Relaxed structures from a DFT study of an O vacancy holding one H in amorphous In-Sn-Zn oxide (In:Sn:Zn = 4:1:1)

They can include metastable forms and reference structures, such as a clean host or a free molecule. Learned potentials proposed many of the starting structures, and made any amorphous part.

A periodic cell (HIn40O89Sn10Zn10, charge +1), relaxed in r2SCAN:
150
Lattice="12.5152 0 0 0 12.5152 0 0 0 12.5152" pbc="T T T"
O 11.347 10.386 0.015
In 3.312 3.349 0.061
O 6.764 7.327 0.246
Sn 6.821 9.388 0.227
Zn 4.747 6.494 0.395
Sn 9.544 11.179 0.563
O 5.208 2.66 0.793
O 1.58 7.424 0.848
O 4.905 9.613 0.805
In 10.572 8.396 0.907
O 10.671 0.261 1.047
In 12.096 2.964 0.968
Zn 9.34 4.738 0.981
In 3.254 10.952 0.952
In 6.245 0.571 1.133
O 10.016 2.98 1.106
O 7.455 11.248 1.107
O 3.486 5.216 1.214
O 1.747 3.262 1.495
In 1.204 5.403 1.5
O 7.394 4.799 1.641
O 1.271 11.358 1.639
O 9.431 6.715 1.723
O 4.408 12.505 1.744
Sn 7.362 6.741 2.267
O 7.121 8.821 2.346
O 5.242 6.885 2.416
O 9.805 10.096 2.373
In 5.905 3.512 2.517
O 11.784 4.868 2.529
O 11.877 8.185 2.57
In 1.448 8.272 2.842
O 2.982 9.703 2.752
O 12.289 2.098 2.949
In 4.976 8.994 2.928
In 10.877 0.561 3.091
O 6.4 1.52 3.129
O 8.842 0.001 3.327
In 7.837 10.644 3.265
In 1.891 2.441 3.422
In 3.921 5.527 3.399
O 1.892 6.296 3.402
In 10.759 6.534 3.474
O 3.841 3.269 3.631
In 1.607 11.318 3.683
In 4.672 0.288 3.821
O 5.665 10.93 3.852
O 2.588 0.572 4.029
O 8.122 6.53 4.147
In 11.195 9.772 4.103
O 12.035 11.705 4.147
O 5.921 4.636 4.199
In 8.092 1.601 4.335
In 11.534 3.586 4.407
O 0.866 9.504 4.531
O 10.382 8.096 4.846
O 1.11 3.681 4.938
O 4.706 8.322 4.905
O 10.71 1.483 5.042
O 8.915 3.393 5.021
O 11.611 5.612 5.132
O 7.759 9.858 5.18
Zn 1.347 5.688 5.299
In 7.525 4.968 5.531
O 3.669 5.427 5.516
O 4.795 1.178 5.727
In 4.492 3.447 5.733
In 8.525 8.007 5.655
O 3.23 11.085 5.846
In 5.287 10.105 5.912
O 2.165 7.498 6.163
O 8.168 0.787 6.262
O 10.407 10.613 6.274
In 11.854 12.27 6.284
O 0.933 1.055 6.403
In 1.913 9.576 6.429
Sn 4.318 7.075 6.531
O 6.418 3.435 6.605
In 2.92 0.55 6.659
Sn 9.756 2.139 6.734
O 6.338 6.502 6.66
O 11.249 3.514 6.77
O 8.985 6.19 6.862
In 8.376 11.095 6.859
Zn 6.238 0.728 6.991
In 0.838 3.083 7.024
O 2.998 2.742 7.113
O 6.31 11.352 7.099
In 11.117 5.7 7.219
O 0.818 5.262 7.366
O 0.452 10.798 7.432
O 4.753 8.8 7.513
Zn 11.358 9.447 7.615
O 11.971 7.629 7.71
O 8.116 8.811 7.715
O 10.732 0.704 7.785
Sn 1.432 7.069 8.078
O 8.725 2.972 8.154
O 3.4 6.423 8.271
Sn 7.565 6.902 8.264
O 2.018 8.955 8.492
Sn 6.703 3.313 8.598
O 2.852 0.467 8.844
O 6.118 1.321 8.816
O 4.857 3.95 8.95
O 8.42 11.634 8.955
O 0.913 2.891 9.208
O 7.606 5.096 9.168
In 3.136 2.76 9.251
O 11.074 5.104 9.413
O 10.581 10.005 9.4
In 1.595 10.87 9.367
O 5.982 7.14 9.601
In 4.854 8.936 9.614
In 10.451 12.21 9.591
O 3.755 10.652 9.739
In 8.511 9.579 9.837
In 9.513 3.721 9.973
In 4.313 5.681 9.991
O 1.087 6.65 10.05
O 8.73 7.436 9.968
O 12.512 12.116 10.219
In 7.466 0.598 10.314
Zn 12.479 1.634 10.332
In 0.546 4.651 10.339
O 7.539 2.836 10.422
O 10.467 1.917 10.537
Sn 3.97 12.503 10.491
Zn 10.409 6.515 10.653
O 6.573 9.741 10.748
O 2.711 4.386 10.771
Zn 11.663 9.394 10.844
O 3.88 1.922 11.033
In 7.364 6.141 11.132
O 1.099 9.629 11.086
H 5.657 12.292 11.133
O 3.753 7.527 11.209
O 9.181 12.144 11.332
Sn 1.775 7.839 11.465
O 5.59 5.072 11.64
O 9.181 5.146 11.574
O 11.473 7.661 11.702
O 2.549 11.915 11.778
Zn 6.431 3.248 11.922
O 0.4 1.553 12.198
O 0.064 4.708 12.328
O 8.853 9.361 12.274
O 7.546 1.421 12.404
Zn 9.586 1.585 12.36
In 0.323 12.003 12.438

A periodic cell (HIn40O89Sn10Zn10, charge +1), relaxed in HSE06:
150
Lattice="12.5152 0 0 0 12.5152 0 0 0 12.5152" pbc="T T T"
O 11.352 10.44 0.015
In 3.326 3.357 0.057
Sn 6.833 9.394 0.241
O 6.788 7.339 0.255
Zn 4.768 6.493 0.398
Sn 9.539 11.195 0.55
O 5.228 2.678 0.792
O 1.603 7.408 0.83
O 4.926 9.622 0.821
Zn 9.303 4.759 0.949
In 10.554 8.419 0.931
In 12.12 2.978 0.969
In 3.28 10.949 0.97
O 10.56 0.293 1.099
In 6.255 0.571 1.13
O 10.05 3.036 1.072
O 7.467 11.256 1.117
O 3.511 5.206 1.225
O 1.777 3.235 1.485
In 1.257 5.395 1.504
O 1.287 11.34 1.618
O 7.391 4.826 1.665
O 4.438 12.492 1.749
O 9.434 6.725 1.759
Sn 7.364 6.761 2.284
O 7.124 8.834 2.342
O 5.252 6.907 2.418
O 9.823 10.099 2.363
In 5.934 3.503 2.512
O 11.914 4.896 2.528
O 11.908 8.194 2.553
O 2.993 9.694 2.75
In 1.472 8.264 2.835
O 12.294 2.083 2.931
In 4.989 9.006 2.951
In 10.847 0.569 3.117
O 6.392 1.512 3.123
In 7.854 10.638 3.266
In 1.898 2.439 3.414
In 3.972 5.525 3.385
O 1.952 6.308 3.412
In 10.816 6.52 3.429
O 8.834 12.504 3.411
In 1.571 11.331 3.648
O 3.826 3.28 3.654
In 4.669 0.266 3.825
O 5.673 10.925 3.88
O 2.587 0.556 3.99
In 11.202 9.77 4.096
O 5.916 4.611 4.189
O 8.013 6.576 4.18
O 12.016 11.711 4.152
In 8.031 1.568 4.386
In 11.553 3.546 4.372
O 0.88 9.525 4.512
O 10.427 8.076 4.812
O 1.097 3.68 4.931
O 4.725 8.341 4.932
O 10.732 1.544 5.038
O 8.812 3.333 5.089
O 11.129 5.411 5.095
O 7.844 9.856 5.164
Zn 1.636 5.606 5.344
In 7.509 4.979 5.537
O 3.703 5.44 5.51
In 8.584 8.005 5.646
O 4.794 1.165 5.727
In 4.493 3.435 5.73
In 5.26 10.114 5.941
O 3.24 11.096 5.897
O 2.207 7.524 6.164
O 8.186 0.768 6.296
O 10.43 10.604 6.277
In 11.863 12.264 6.298
O 0.947 1.042 6.412
In 1.913 9.586 6.414
O 6.378 3.465 6.628
Sn 4.326 7.098 6.556
In 2.93 0.56 6.678
Sn 9.751 2.151 6.738
O 6.289 6.474 6.697
In 8.396 11.093 6.84
O 11.265 3.473 6.898
O 8.941 6.213 6.876
Zn 6.241 0.709 7.014
In 0.826 3.067 7.03
O 2.989 2.766 7.108
O 6.337 11.337 7.075
O 0.814 5.286 7.236
In 11.087 5.658 7.189
O 0.458 10.791 7.428
O 4.744 8.81 7.546
Zn 11.36 9.426 7.619
O 11.956 7.588 7.662
O 8.104 8.809 7.703
O 10.711 0.68 7.768
Sn 1.41 7.059 8.046
O 8.72 2.991 8.153
O 3.372 6.398 8.254
Sn 7.535 6.917 8.253
O 1.974 8.934 8.463
Sn 6.711 3.33 8.602
O 2.919 0.524 8.839
O 6.172 1.335 8.822
O 8.427 11.619 8.945
O 4.867 3.928 9.007
O 0.926 2.912 9.221
O 7.582 5.119 9.162
In 3.14 2.764 9.259
O 11.082 5.119 9.417
O 10.578 9.99 9.401
In 1.57 10.815 9.36
O 5.963 7.158 9.598
In 4.851 8.959 9.638
In 10.461 12.184 9.575
O 3.708 10.655 9.727
In 8.491 9.585 9.805
In 9.518 3.739 9.957
In 4.311 5.69 9.975
O 1.074 6.649 10.026
O 8.701 7.458 9.956
O 0.016 12.107 10.191
In 7.512 0.624 10.296
Zn 12.454 1.64 10.327
O 7.554 2.862 10.423
In 0.553 4.657 10.352
O 10.45 1.932 10.516
Sn 3.943 12.502 10.5
Zn 10.384 6.534 10.639
O 2.724 4.404 10.776
O 6.574 9.738 10.764
Zn 11.638 9.395 10.876
O 3.831 1.914 11.058
In 7.352 6.171 11.113
O 1.085 9.592 11.072
H 5.611 12.278 11.106
O 3.738 7.54 11.185
O 9.202 12.144 11.308
Sn 1.772 7.817 11.45
O 9.156 5.166 11.548
O 5.593 5.104 11.631
O 11.424 7.671 11.731
O 2.558 11.889 11.798
Zn 6.41 3.262 11.889
O 0.33 1.521 12.204
O 0.124 4.693 12.331
O 8.857 9.381 12.292
O 7.53 1.389 12.367
Zn 9.593 1.609 12.36
In 0.366 11.988 12.409

A periodic cell (HIn40O89Sn10Zn10, net moment 1 μB), relaxed in r2SCAN:
150
Lattice="12.5152 0 0 0 12.5152 0 0 0 12.5152" pbc="T T T"
O 10.321 3.191 0.046
Zn 9.326 1.614 0.144
In 3.279 3.157 0.153
O 6.741 7.447 0.202
Sn 6.81 9.491 0.207
Zn 4.77 6.534 0.409
Sn 9.54 11.268 0.591
O 5.282 2.676 0.734
O 1.689 7.472 0.825
O 4.899 9.635 0.812
In 12.187 2.835 0.851
In 10.639 8.507 0.923
Zn 9.591 4.784 1.002
In 3.286 10.983 0.976
O 10.627 0.363 1.147
In 6.274 0.663 1.118
O 3.593 5.121 1.189
O 7.467 11.317 1.165
O 7.921 1.932 1.405
O 7.62 5.014 1.439
In 1.504 5.414 1.36
O 1.737 3.234 1.57
O 1.291 11.391 1.624
O 4.394 0.046 1.726
O 9.402 7.014 1.698
In 6.587 3.409 2.197
Sn 7.4 6.851 2.196
O 7.087 8.891 2.343
O 9.835 10.134 2.348
O 5.274 6.859 2.407
O 10.753 4.651 2.641
O 11.872 8.129 2.62
O 2.939 9.653 2.747
O 12.169 2.15 2.872
In 1.438 8.174 2.889
In 4.946 8.976 2.931
In 10.861 0.525 3.186
O 6.237 1.478 3.311
In 4.098 5.263 3.332
O 1.889 6.159 3.335
In 7.787 10.655 3.302
In 1.743 2.402 3.523
In 10.512 6.551 3.527
O 8.892 12.39 3.591
In 1.6 11.234 3.672
In 4.58 0.316 3.813
O 3.659 3.177 3.785
O 6.057 4.384 3.941
O 5.59 10.932 3.866
O 2.489 0.52 4.079
O 8.098 6.515 4.112
In 11.167 9.735 4.137
O 12.053 11.662 4.173
In 7.993 1.536 4.347
In 11.269 3.591 4.439
O 0.85 9.435 4.552
O 0.891 3.666 4.94
O 10.232 8.123 4.867
O 4.704 8.331 4.901
O 10.716 1.495 5.087
O 8.849 3.323 5.097
O 11.591 5.666 5.118
Zn 1.147 5.678 5.202
O 7.671 9.857 5.223
O 3.924 5.388 5.439
In 7.445 4.935 5.458
In 4.48 3.329 5.731
In 8.376 7.975 5.696
O 4.723 1.1 5.802
In 5.297 10.109 5.919
O 3.216 11.045 5.889
O 2.163 7.393 6.121
O 8.098 0.786 6.315
O 10.402 10.547 6.261
In 11.848 12.223 6.289
In 1.945 9.49 6.418
O 0.888 1.053 6.477
Sn 4.341 7.037 6.483
O 6.422 6.571 6.602
In 2.862 0.512 6.697
O 6.364 3.529 6.686
Sn 9.7 2.103 6.804
O 11.168 3.509 6.815
O 8.983 6.131 6.884
In 8.406 11.101 6.879
Zn 6.184 0.644 6.99
In 0.796 3.092 7.027
O 2.986 2.765 7.156
O 6.328 11.281 7.203
O 0.77 5.233 7.331
In 11.08 5.663 7.261
O 0.463 10.736 7.39
O 4.692 8.759 7.485
Zn 11.343 9.405 7.622
O 10.568 0.516 7.687
O 8.106 8.771 7.747
O 11.952 7.583 7.752
Sn 1.434 6.985 8.054
O 3.414 6.287 8.215
Sn 7.601 6.828 8.305
O 8.78 2.874 8.36
O 1.983 8.863 8.477
Sn 6.816 3.267 8.647
O 6.118 1.33 8.769
O 2.786 0.471 8.87
O 8.422 11.589 9.042
O 0.983 2.941 9.199
In 3.151 2.743 9.28
O 4.996 3.819 9.312
O 7.597 5.043 9.265
In 1.574 10.829 9.295
O 10.564 10.049 9.39
O 11.117 5.041 9.525
O 5.992 7.127 9.577
In 4.878 8.918 9.581
O 3.698 10.58 9.616
In 10.424 12.283 9.644
In 8.5 9.535 9.835
In 4.286 5.701 10.011
O 8.74 7.426 9.981
O 1.144 6.601 10.053
In 7.334 0.447 10.245
Zn 0.123 1.563 10.235
O 10.719 1.787 10.2
O 0.027 12.063 10.17
In 9.645 3.566 10.327
In 0.556 4.627 10.422
Sn 4.017 12.422 10.417
O 7.522 2.613 10.676
Zn 10.446 6.534 10.663
O 6.531 9.824 10.72
Zn 11.643 9.441 10.816
O 2.718 4.329 10.871
O 3.981 1.892 11.058
O 1.078 9.663 11.066
In 7.388 6.118 11.215
O 3.743 7.558 11.169
Zn 5.839 3.219 11.436
Sn 1.766 7.879 11.423
O 9.046 12.479 11.508
O 9.224 5.278 11.6
H 6.197 0.221 11.737
O 5.558 5.174 11.654
O 11.517 7.724 11.704
O 2.611 11.856 11.743
O 0.657 1.524 12.11
O 8.836 9.517 12.194
In 0.451 11.964 12.344
O 0.144 4.768 12.462
O 11.332 10.505 12.481

A periodic cell (HIn40O89Sn10Zn10, net moment 1 μB), relaxed in HSE06:
150
Lattice="12.5152 0 0 0 12.5152 0 0 0 12.5152" pbc="T T T"
In 3.304 3.173 0.143
O 10.344 3.19 0.057
Zn 9.333 1.617 0.155
O 6.765 7.449 0.215
Sn 6.819 9.489 0.22
Zn 4.81 6.52 0.429
Sn 9.536 11.272 0.59
O 5.294 2.687 0.709
In 12.21 2.816 0.844
O 1.688 7.457 0.785
O 4.918 9.639 0.828
In 10.611 8.513 0.938
Zn 9.574 4.763 1.011
In 3.313 10.986 0.995
In 6.284 0.662 1.109
O 10.57 0.363 1.188
O 3.616 5.119 1.208
O 7.471 11.316 1.169
In 1.537 5.408 1.345
O 7.899 1.941 1.387
O 7.619 5.022 1.472
O 1.767 3.217 1.556
O 1.302 11.348 1.604
O 4.428 0.036 1.734
O 9.397 7.023 1.73
In 6.585 3.406 2.188
Sn 7.406 6.856 2.217
O 9.837 10.141 2.349
O 5.286 6.868 2.423
O 7.088 8.894 2.352
O 11.874 8.137 2.609
O 10.716 4.65 2.679
O 2.948 9.638 2.74
In 1.435 8.182 2.845
O 12.183 2.147 2.862
In 4.955 8.979 2.946
In 10.844 0.54 3.203
O 6.237 1.485 3.319
In 4.115 5.264 3.344
O 1.881 6.174 3.306
In 7.791 10.659 3.306
In 1.75 2.403 3.516
In 10.521 6.553 3.532
In 1.576 11.243 3.641
O 8.874 12.401 3.612
In 4.59 0.313 3.82
O 3.641 3.199 3.821
O 6.058 4.389 3.915
O 5.587 10.93 3.887
O 2.495 0.507 4.023
O 8.081 6.527 4.134
In 11.168 9.739 4.122
O 12.035 11.67 4.179
In 7.973 1.535 4.373
In 11.29 3.596 4.439
O 0.853 9.45 4.518
O 0.896 3.655 4.942
O 10.244 8.131 4.852
O 4.701 8.344 4.915
O 10.704 1.537 5.07
O 8.798 3.316 5.132
O 11.599 5.667 5.117
Zn 1.146 5.681 5.187
O 7.707 9.855 5.214
O 3.946 5.405 5.44
In 7.412 4.94 5.451
In 8.401 7.981 5.699
O 4.695 1.099 5.81
In 4.443 3.336 5.76
In 5.27 10.113 5.931
O 3.205 11.041 5.922
O 2.163 7.392 6.119
O 8.107 0.789 6.327
O 10.398 10.559 6.272
In 11.851 12.222 6.297
In 1.923 9.484 6.39
O 0.894 1.054 6.467
Sn 4.345 7.047 6.49
O 6.416 6.564 6.609
In 2.856 0.502 6.718
O 6.322 3.552 6.695
Sn 9.697 2.12 6.797
O 11.173 3.515 6.808
O 8.991 6.154 6.891
In 8.403 11.105 6.866
Zn 6.177 0.644 6.993
In 0.794 3.09 7.036
O 2.977 2.766 7.188
O 6.335 11.28 7.17
O 0.77 5.229 7.338
In 11.085 5.664 7.253
O 0.459 10.732 7.374
O 4.707 8.754 7.494
Zn 11.335 9.401 7.63
O 10.582 0.542 7.676
O 11.958 7.572 7.738
O 8.103 8.766 7.745
Sn 1.435 6.98 8.043
O 3.416 6.29 8.211
O 8.786 2.917 8.339
Sn 7.595 6.832 8.293
O 1.964 8.859 8.436
Sn 6.824 3.276 8.636
O 6.164 1.344 8.763
O 2.782 0.45 8.867
O 8.423 11.591 9.038
O 0.985 2.944 9.219
O 7.567 5.058 9.248
In 3.147 2.74 9.303
In 1.565 10.801 9.274
O 5.011 3.792 9.358
O 10.551 10.045 9.399
O 11.125 5.032 9.542
O 5.992 7.135 9.565
In 4.892 8.926 9.581
O 3.674 10.556 9.63
In 10.424 12.277 9.627
In 8.492 9.536 9.825
In 4.307 5.701 9.994
O 1.144 6.613 10.047
O 8.723 7.429 9.974
O 0.031 12.04 10.149
In 7.354 0.463 10.244
Zn 0.11 1.549 10.238
O 10.704 1.775 10.186
In 9.654 3.557 10.323
In 0.568 4.641 10.419
Sn 3.992 12.402 10.421
O 7.549 2.619 10.661
Zn 10.42 6.517 10.671
O 6.541 9.802 10.733
Zn 11.62 9.43 10.84
O 2.735 4.347 10.869
O 1.064 9.629 11.034
O 3.912 1.865 11.069
O 3.757 7.566 11.138
In 7.389 6.145 11.198
Zn 5.876 3.247 11.425
Sn 1.806 7.882 11.397
O 9.055 12.474 11.505
O 5.572 5.199 11.644
O 9.193 5.251 11.591
H 6.221 0.231 11.729
O 11.445 7.726 11.726
O 2.619 11.815 11.761
O 0.61 1.469 12.118
O 8.832 9.528 12.21
In 0.477 11.921 12.32
O 0.19 4.737 12.462
O 11.329 10.524 12.489

A periodic cell (HIn40O89Sn10Zn10, charge -1), relaxed in r2SCAN:
150
Lattice="12.5152 0 0 0 12.5152 0 0 0 12.5152" pbc="T T T"
O 10.26 3.128 0.017
In 3.318 3.192 0.159
O 6.735 7.432 0.204
Sn 6.818 9.482 0.211
Zn 9.197 1.603 0.252
Zn 4.766 6.518 0.399
Sn 9.534 11.271 0.566
O 5.315 2.724 0.834
In 12.15 2.794 0.814
O 1.639 7.449 0.814
O 4.91 9.631 0.816
In 10.64 8.511 0.915
In 3.308 10.994 0.943
Zn 9.598 4.76 0.99
O 10.571 0.375 1.16
O 3.56 5.146 1.193
O 7.481 11.304 1.207
In 6.279 0.699 1.293
In 1.457 5.391 1.344
O 7.628 5.016 1.448
O 1.726 3.22 1.53
O 1.3 11.378 1.584
O 9.403 7.017 1.696
O 4.374 0.027 1.788
O 8.065 1.996 1.806
Sn 7.404 6.849 2.202
In 6.562 3.471 2.284
O 7.09 8.874 2.346
O 9.865 10.112 2.322
O 5.266 6.856 2.405
O 10.799 4.657 2.596
O 11.878 8.12 2.611
O 2.938 9.643 2.722
O 12.172 2.14 2.842
In 1.439 8.164 2.878
In 4.944 8.973 2.935
In 10.888 0.502 3.179
In 4.056 5.293 3.343
O 1.861 6.146 3.326
In 7.814 10.619 3.31
O 6.172 1.45 3.385
In 1.751 2.406 3.49
In 10.519 6.542 3.512
In 1.598 11.227 3.632
O 8.958 12.301 3.667
O 3.645 3.213 3.781
In 4.543 0.246 3.878
O 5.602 10.894 3.876
O 6.022 4.447 3.991
O 2.446 0.518 4.087
O 8.108 6.524 4.119
In 11.175 9.731 4.132
In 8.084 1.567 4.152
O 12.073 11.655 4.175
In 11.271 3.585 4.416
O 0.865 9.434 4.538
O 0.888 3.643 4.93
O 10.255 8.108 4.858
O 4.7 8.324 4.906
O 8.891 3.352 5.028
O 10.749 1.495 5.07
O 11.58 5.646 5.11
Zn 1.149 5.66 5.205
O 7.699 9.855 5.242
In 7.467 4.941 5.475
O 3.857 5.395 5.454
In 4.471 3.345 5.738
In 8.416 7.983 5.719
O 4.675 1.12 5.805
In 5.351 10.087 5.938
O 3.251 11.057 5.899
O 2.148 7.408 6.117
O 8.086 0.853 6.183
O 10.421 10.519 6.233
In 11.842 12.22 6.296
In 1.964 9.506 6.412
Sn 4.327 7.035 6.492
O 0.875 1.029 6.581
O 6.394 6.553 6.617
O 6.372 3.544 6.66
In 2.868 0.511 6.752
Sn 9.67 2.112 6.755
O 11.178 3.484 6.811
In 8.462 11.222 6.839
Zn 6.216 0.71 6.891
O 8.97 6.12 6.882
In 0.807 3.089 7.031
O 6.374 11.341 7.146
O 2.976 2.764 7.162
O 0.764 5.232 7.316
In 11.066 5.632 7.263
O 0.472 10.74 7.38
O 4.697 8.761 7.487
O 10.406 0.421 7.616
Zn 11.361 9.407 7.624
O 11.922 7.567 7.745
O 8.074 8.736 7.75
Sn 1.409 6.992 8.045
O 3.392 6.327 8.23
O 8.792 2.96 8.294
Sn 7.572 6.819 8.311
O 1.938 8.864 8.47
Sn 6.817 3.282 8.638
O 6.168 1.379 8.663
O 2.899 0.467 8.915
O 8.38 11.57 9.049
O 1.014 2.933 9.201
O 4.965 3.854 9.203
In 3.186 2.698 9.308
O 7.587 5.051 9.276
In 1.61 10.847 9.302
O 10.547 10.057 9.373
O 11.109 5.03 9.519
O 5.968 7.108 9.594
In 4.849 8.884 9.596
O 3.674 10.529 9.613
In 10.356 12.306 9.65
In 8.484 9.521 9.802
In 4.272 5.673 10.009
O 1.107 6.608 10.046
O 8.724 7.416 9.991
O 10.748 1.801 10.075
O 0.018 12.052 10.122
In 7.122 0.326 10.243
Zn 0.135 1.541 10.195
In 9.623 3.531 10.318
In 0.555 4.616 10.41
Sn 4.219 12.348 10.414
O 7.518 2.614 10.638
Zn 10.434 6.523 10.655
O 6.527 9.788 10.726
Zn 11.632 9.454 10.795
O 2.7 4.352 10.877
O 4.07 1.961 11.108
O 1.074 9.675 11.081
In 7.375 6.087 11.225
O 3.722 7.537 11.186
Sn 1.745 7.876 11.417
Zn 5.853 3.132 11.478
O 8.999 12.511 11.512
O 9.225 5.264 11.602
O 5.547 5.125 11.655
O 11.502 7.735 11.687
O 2.684 11.88 11.701
H 6.591 0.689 12.068
O 0.617 1.487 12.082
O 8.835 9.515 12.189
In 0.502 11.925 12.276
O 0.093 4.737 12.445
O 11.33 10.528 12.452

A periodic cell (HIn40O89Sn10Zn10, charge -1), relaxed in HSE06:
150
Lattice="12.5152 0 0 0 12.5152 0 0 0 12.5152" pbc="T T T"
O 10.278 3.128 0.033
In 3.338 3.207 0.16
O 6.754 7.429 0.214
Sn 6.826 9.476 0.221
Zn 9.201 1.605 0.258
Zn 4.807 6.496 0.417
Sn 9.528 11.272 0.562
O 5.323 2.734 0.831
In 12.17 2.778 0.807
O 1.637 7.433 0.78
O 4.927 9.63 0.827
In 10.615 8.516 0.929
Zn 9.58 4.741 1.001
In 3.339 10.996 0.952
O 10.522 0.37 1.191
O 3.578 5.144 1.211
O 7.483 11.299 1.209
In 6.29 0.704 1.297
In 1.487 5.385 1.335
O 1.752 3.209 1.526
O 7.627 5.03 1.477
O 1.318 11.338 1.549
O 9.398 7.03 1.729
O 4.408 0.011 1.796
O 8.05 2.004 1.811
Sn 7.408 6.857 2.221
In 6.57 3.472 2.276
O 9.866 10.118 2.323
O 5.277 6.862 2.422
O 7.087 8.877 2.352
O 10.763 4.661 2.634
O 11.879 8.129 2.602
O 2.942 9.628 2.713
O 12.181 2.137 2.829
In 1.436 8.17 2.842
In 4.947 8.975 2.948
In 10.869 0.517 3.189
O 1.856 6.159 3.304
In 7.813 10.623 3.308
O 6.172 1.444 3.392
In 4.07 5.292 3.356
In 1.752 2.405 3.49
In 10.527 6.549 3.517
In 1.567 11.234 3.587
O 8.938 12.312 3.673
O 3.622 3.234 3.819
In 4.548 0.243 3.881
O 5.593 10.889 3.896
O 2.45 0.5 4.024
O 6.024 4.444 3.971
O 8.089 6.535 4.139
In 11.172 9.738 4.119
In 8.067 1.567 4.173
O 12.054 11.663 4.173
In 11.279 3.591 4.417
O 0.866 9.453 4.505
O 10.262 8.12 4.846
O 0.881 3.634 4.93
O 4.691 8.337 4.92
O 10.735 1.531 5.052
O 8.848 3.344 5.055
O 11.581 5.649 5.112
Zn 1.138 5.663 5.193
O 7.73 9.849 5.227
In 7.44 4.944 5.471
O 3.882 5.413 5.455
In 8.433 7.985 5.719
O 4.652 1.118 5.809
In 4.442 3.352 5.763
In 5.315 10.094 5.949
O 3.243 11.055 5.948
O 2.145 7.413 6.118
O 8.105 0.846 6.196
O 10.417 10.54 6.246
In 11.85 12.222 6.302
In 1.939 9.506 6.387
Sn 4.33 7.046 6.499
O 0.89 1.032 6.559
O 6.388 6.546 6.623
O 6.342 3.558 6.666
In 2.869 0.509 6.778
Sn 9.67 2.124 6.752
O 11.179 3.492 6.805
In 8.45 11.212 6.818
Zn 6.215 0.71 6.885
O 8.973 6.135 6.887
In 0.804 3.089 7.035
O 6.378 11.339 7.11
O 2.966 2.771 7.184
O 0.763 5.232 7.32
In 11.069 5.634 7.259
O 0.469 10.739 7.371
O 4.72 8.752 7.498
O 10.454 0.468 7.619
Zn 11.354 9.41 7.635
O 11.928 7.56 7.736
O 8.076 8.727 7.746
Sn 1.41 6.99 8.035
O 3.391 6.331 8.225
O 8.796 2.977 8.284
Sn 7.566 6.82 8.3
O 1.927 8.862 8.437
Sn 6.823 3.285 8.63
O 6.203 1.384 8.653
O 2.923 0.48 8.92
O 8.382 11.57 9.034
O 1.012 2.937 9.217
O 4.972 3.836 9.226
In 3.182 2.701 9.325
O 7.564 5.059 9.258
In 1.609 10.814 9.29
O 10.537 10.056 9.387
O 11.115 5.019 9.536
O 5.966 7.112 9.583
In 4.861 8.892 9.597
O 3.667 10.525 9.61
In 10.352 12.3 9.636
In 8.477 9.52 9.791
In 4.287 5.672 9.992
O 1.106 6.62 10.042
O 8.705 7.416 9.983
O 10.731 1.782 10.095
O 0.035 12.031 10.105
In 7.128 0.331 10.234
Zn 0.122 1.53 10.198
In 9.626 3.519 10.316
In 0.566 4.629 10.409
Sn 4.224 12.341 10.409
O 7.523 2.613 10.623
Zn 10.407 6.506 10.664
O 6.538 9.766 10.735
Zn 11.614 9.444 10.822
O 2.712 4.368 10.876
O 4.052 1.963 11.12
O 1.069 9.644 11.06
In 7.371 6.1 11.206
O 3.733 7.546 11.155
Sn 1.781 7.873 11.398
Zn 5.85 3.128 11.459
O 8.994 12.498 11.506
O 5.554 5.136 11.642
O 9.193 5.236 11.593
O 11.436 7.736 11.707
O 2.715 11.857 11.708
H 6.612 0.71 12.076
O 0.588 1.446 12.088
O 8.831 9.521 12.205
In 0.53 11.895 12.249
O 0.135 4.708 12.448
O 11.328 10.548 12.458
